a-SiO2 (4.1 OH/nm²), loss peak (mostly the O-H stretch of OH bonded to Si; the lower in wavenumber of 2 such) in the infrared difference spectrum (after less before, reacting groups only, field normal to the surface, 20 cm-1 line width) of the step O-H* + SiCl4 → O-SiCl3* + HCl, 1.5 nm² cell | r2SCAN+rVV10 (remark: not checked against measurements; one small patch, and a learned potential made the glass; the product may have lower forms) | infrared (IR) absorption intensity lost per simulation cell, as for one line of the same height 5.3 km/mol
NH2/H-terminated AlN(10-10) (one NH2 on each surface Al, one H on each surface N), loss peak (mostly the N-H stretch of weakly hydrogen-bonded NH bonded to three Al) in the infrared difference spectrum (after less before, reacting groups only, field normal to the surface, 20 cm-1 line width) of the step N-H* + SiMe3(NMe2) → N-SiMe3* + HNMe2, 0.9 nm² cell | r2SCAN+rVV10 (remark: not checked against measurements; the product may have lower forms) | infrared (IR) absorption intensity lost per simulation cell, as for one line of the same height 36 km/mol
H/Ge(110) (H-capped everywhere but the reacting site), loss peak (mostly the Ge-H stretch of GeH bonded to three Ge; the higher in wavenumber of 2 such) in the infrared difference spectrum (after less before, reacting groups only, field normal to the surface, 20 cm-1 line width) of the step H2S(g) → SH* + H* (at two bonded surface atoms (bare Ge and bare Ge)), 1.4 nm² cell | r2SCAN+rVV10 (remark: not checked against measurements; this method's intensities are noisy on Si and Ge, and weak ones by twofold or more; the product may have lower forms) | infrared (IR) absorption intensity lost per simulation cell, as for one line of the same height 3.7 km/mol
(0001)-oriented β-Si3N4 with 6.0 NH2 and 6.0 NH surface species per nm², loss peak (mostly the scissor of NH2 bonded to Si) in the infrared difference spectrum (after less before, reacting groups only, field normal to the surface, 20 cm-1 line width) of the step N-MoF5* + N2H4 → N-MoF4(NHNH2)* + HF (earlier: MoF6 binds at N-H and loses F as HF; one surface proton had also moved), 1.5 nm² cell | r2SCAN+rVV10 (remark: not checked against measurements; the product may have lower forms) | infrared (IR) absorption intensity lost per simulation cell, as for one line of the same height 91 km/mol